Computed values

In the lab, InS (orthorhombic, Pnnm) shows a band gap of 2.07 eV (4.2 K).
Q: What does HSE06 hybrid DFT give for InS in P6̄m2, no. 187?
A: The computed band gap Eg is 1.59 eV.

Q: What does HSE06@PBE give for Sn2GeSiO8 in C2/m?
A: The computed band gap Eg is 3.58 eV.

Q: What does DFT (PBEsol) give for an isolated sheet of MnBi₂S₄ (+1% biaxial strain in its plane)?
A: The computed band gap Eg is 0.75 eV.

Q: What does WC give for LaKO₂ in P6₃/mmc, no. 194 (at 1.5 GPa)?
A: The computed band gap Eg is 1.35 eV.

Q: What does r2SCAN meta-GGA give for Sc3Ta3Bi2 in Amm2 (at 2 GPa)?
A: The computed band gap Eg is 0.00 eV.

Q: What does B3LYP give for GeSnO4 in P-4m2?
A: The computed band gap Eg is 2.68 eV.

Q: What does HSE06@PBE give for SnSi₃ in P4̄m2, no. 115?
A: The computed band gap Eg is 0.68 eV.

Task: estimate the AM05 result for MgCoO₂ in Pmn2₁, no. 31 (remark: doubtful: the gap is so narrow that the bands may be crossed or inverted).
Answer: computed band gap Eg 0.02 eV

Experiment gives unstrained V3Si (Pm-3n) a band gap of 0 eV (a metal, no gap).
Task: estimate the DFT (PBEsol) result for A15 V₃Si (+1.5% biaxial strain in the (001) plane).
Answer: computed band gap Eg 0.00 eV

Q: What does DFT (PBEsol) give for WB4 in Immm (+1.5% biaxial strain in the (001) plane, other dimensions held)?
A: The computed band gap Eg is 0.00 eV.

Q: What does HSE06@PBE give for NaAgF₂ in P3m1, no. 156?
A: The computed band gap Eg is 2.36 eV.

Q: What does RPBE give for LaAuO₂ in P6̄m2, no. 187?
A: The computed band gap Eg is 0.00 eV.

Task: estimate the GLLB-SC result for ZrSn₄S₁₀ in P3̄m1, no. 164 (+0.8% biaxial strain in the (0001) plane).
Answer: computed band gap Eg 1.95 eV

Task: estimate the revPBE result for SnSi₄ in R3̄m, no. 166.
Answer: computed band gap Eg 0.19 eV

Task: estimate the DFT (PBE) result for LiMgPdSn in F4̄3m, no. 216.
Answer: computed band gap Eg 0.00 eV

Task: estimate the DFT (PBEsol) result for L12 PdAu₃ in Pm3̄m, no. 221 (-1.5% uniaxial strain along [001]).
Answer: computed band gap Eg 0.00 eV

Q: What does RPBE give for SnWO₅ in Pm, no. 6?
A: The computed band gap Eg is 0.39 eV.

Q: What does HSE06 hybrid DFT give for GeSb₂Se₂Te₂ in Imm2, no. 44?
A: The computed band gap Eg is 0.00 eV.

Q: What does HSE06+SOC give for MgZnSe₂ in P3m1, no. 156?
A: The computed band gap Eg is 2.48 eV.

Task: estimate the GW (G0W0@PBEsol) result for AlB₃P₄ in P4̄3m, no. 215 (+1% uniaxial strain along [111]).
Answer: computed band gap Eg 1.46 eV

Q: What does rev-vdW-DF2 give for Pb₂BiTaO₆ in Pmm2, no. 25?
A: The computed band gap Eg is 1.34 eV.

Measurements on unstrained GaAs (F-43m) find a band gap of 1.4 eV (300 K).
Q: What does DFT (PBEsol) give for ZB GaAs (-3% biaxial strain in the (001) plane)?
A: The computed band gap Eg is 0.54 eV.

Q: What does PBE0@PBE give for NaAgH₂O₂ in P2₁2₁2, no. 18?
A: The computed band gap Eg is 3.26 eV.

Task: estimate the rSCAN result for NiFe in C2/m (+3% uniaxial strain along [010]).
Answer: computed band gap Eg 0.00 eV

In the lab, SiC (4H, P63mc) shows a band gap of 3.23 eV (approximate).
Task: estimate the HSE06@PBE result for 19H-SiC.
Answer: computed band gap Eg 2.91 eV

Task: estimate the r2SCAN meta-GGA result for CsCdI2Br in Fmmm.
Answer: computed band gap Eg 1.76 eV

Task: estimate the DFT (PBE) result for CuPt2FeO4 in C2/m (+3% biaxial strain in the (010) plane, other dimensions held).
Answer: computed band gap Eg 0.00 eV

Task: estimate the HSE06@PBE result for SnPbO₂ in Cmc2₁, no. 36 (+1.5% biaxial strain in the (001) plane).
Answer: computed band gap Eg 2.23 eV

Task: estimate the r2SCAN+rVV10 result for ZrWO₅ in I4mm, no. 107.
Answer: computed band gap Eg 1.81 eV

Task: estimate the DFT-LDA result for CsNC in Amm2, no. 38.
Answer: computed band gap Eg 3.80 eV

Task: estimate the HSE06@PBE result for YAs₃O₈ in Cm, no. 8.
Answer: computed band gap Eg 2.50 eV

Task: estimate the HSE06 hybrid DFT result for RbCaHfNbO6 in F-43m (on the lattice of KCaHfNbO6).
Answer: computed band gap Eg 3.91 eV